DFT results

compound & space group & system & theory & κ$_{L}$ along a in a single 100 nm grain [W/(m K)] & phonon thermal conductivity in the b direction inside one 100 nm grain [W/(m K)] & intragrain lattice thermal conductivity along c for a grain size of 100 nm [W/(m K)] \\
\hline
Ca$_{3}$BiN & P6$_{3}$/mmc, No. 194 & 300 K & r2SCAN+rVV10 & 1.8 & 1.8 & 9.5 \\